DFT results

[DFT (PBEsol)] Ge2 Hf1 O8 Sn1 (I-4, No. 82), +1.6% axial strain along [001] at fixed cross-section: electron effective mass = 0.27 mₑ
[rSCAN] CuAu-ordered GaAlAs2 (P-4m2, No. 115), -1.5% biaxial strain in (001), no Poisson relaxation: electron effective mass = 0.16 mₑ
[revTPSS] Se1 Te3 Zn4 (P-43m, No. 215): electron effective mass = 0.10 mₑ
[vdW-DF-cx] C1 F1 Na1 O3 Zn1 (P-6m2, No. 187): electron effective mass = 0.42 mₑ
[vdW-DF-cx] rhombohedral MoS2, [0001]–[11-20] shear strain: +1.5% (remark: doubtful: the result may have an error that comes from the set-up or the analysis): electron effective mass = 0.62 mₑ; vs measured: MoS2 (P63/mmc): electron mass 0.85 m_e (approximate, electron-doped surface layer, density of order 1e13 cm-2, ARPES)
[revPBE] Ga3 Lu1 O6 (Cm, No. 8): electron effective mass = 0.31 mₑ
[DFT (PBE)] Hg1 Pb4 S5 (I-4m2, No. 119) (remark: doubtful): electron effective mass = 0.59 mₑ
[DFT (PBE)] Mg2 O5 Zn3 (I-4m2, No. 119): electron effective mass = 0.24 mₑ